Computed values

Formula	System	Method	Remark	Result
isolated slab with 6 metal-atom layers built from bulk non-polar Pbcn HfO2 in the (001) orientation	indexed with a = 4.9 Å, b = 5.7 Å, c = 5.2 Å, coverage of 1 H2O per 28 Å² on each surface	one-shot HSE06 on r²SCAN+rVV10 orbitals and geometries	not checked against measurements; sensitive to the arrangement of H; the k-mesh can miss a band edge	electron affinity (from the bulk band edge, mean of both faces) 0.91 eV
a free-standing (100) film of 6 cation layers cut from monoclinic (P21/c) ZrO2	with 2 HF taken up on each face per 28 Å² cell	r²SCAN+rVV10	not checked against measurements; sensitive to the arrangement of H; the k-mesh can miss a band edge	electron affinity (from the bulk band edge, mean of both faces) 3.79 eV
freestanding (100)-oriented Hf0.5Zr0.5O2 thin film 6 cation layers thick, cut from the ferroelectric orthorhombic Pca2_1 phase	3 H2O adsorbed for every 26 Å² of each face, alternately stacked Hf and Zr planes, polar direction parallel to c	r²SCAN+rVV10	not checked against measurements; some molecules are loosely bound and turn easily; sensitive to the arrangement of H; the k-mesh can miss a band edge	electron affinity (from the bulk band edge, polarization's positive face) 0.77 eV; electron affinity (from the bulk band edge, polarization's negative face) 2.07 eV